First-principles data

trigonal strontium tin oxide (Sr$_9$Sn$_3$O$_2$) (P-3m1) by GGA-PBEsol -> bulk modulus 38 GPa
monoclinic Ti$_8$N$_3$O$_2$ (C2/m) by MACE-MPA-0 (machine-learned potential) -> bulk modulus 174 GPa